Calculated properties

According to r2SCAN meta-GGA, TaNiP [Pnma, No. 62] has a volume of 12.7 Å³ per atom.

According to HISS, the (100) facet of UAsS [P4/nmm, No. 129] (9.5 Å film) (remark: doubtful: this k-mesh is coarse for a metal) has a work function of 3.54 eV.

According to DFT (PBEsol), the (101) facet of NdCoAsO [P4/nmm, No. 129] (3.5 Å film) (remark: doubtful: the run may have ended in a false, metastable or unconverged electronic or spin state) has a magnetic moment of 0.72 μB per atom.

According to optB88-vdW, the (001) facet of TaPd3 [Pmmn, No. 59] (14.5 Å film) has a density of states within about 0.2 eV of the Fermi level of 0.548 states/eV per atom.

According to SCAN+rVV10, neutral Hf(Zr) in Ca2HfZrSb4 [P2/m, No. 10] (32-atom cell) has a density of states within about 0.4 eV of the Fermi level of 0.228 states/eV per atom.

According to DFT (PBEsol), neutral N(i) in Sc3O [P6_322, No. 182] (24-atom cell) has a density of states within about 0.4 eV of the Fermi level of 1.107 states/eV per atom.

At the HSE06 hybrid DFT level, the (101) surface of MoSi2-type Ti2Pd [I4/mmm] (5.9 Å film) shows a calculated band gap of 0.00 eV.

According to DFT (PBEsol), SrYAgSe3 [P21/m] has a bulk modulus of 48 GPa.

According to SevenNet-l3i5 (machine-learned potential), IrCuS3 [C2/m, No. 12] has a volume of 16.8 Å³ per atom.

According to r2SCAN meta-GGA, Ni substituting for V in Zr2TiVN4 [R3m] (1 in 4) has a lattice constant a of 3.130 Å, a lattice constant c of 30.19 Å, a mean distance from the doped site to its 6 nearest neighbours of 2.263 Å and a change in volume per atom of 1.117 %.

At the r2SCAN meta-GGA level, Sb(Ge) (9-fold site) in Y5Ge6 [Cmmm, No. 65] (1 in 18) shows a substitution energy of 0.11 eV.

According to r2SCAN meta-GGA, In3GaAs2Sb2 [Amm2, No. 38] has a lattice constant a of 4.392 Å, a lattice constant b of 8.841 Å and a lattice constant c of 12.48 Å.